Computed values

Compound, Symmetry, Theory, Calculated widest gap near the Fermi level [eV], Calculated gap between filled and empty levels [eV]
Ga3InS2Se2, No. 156, PBE+D3(BJ), 0.875, 0.875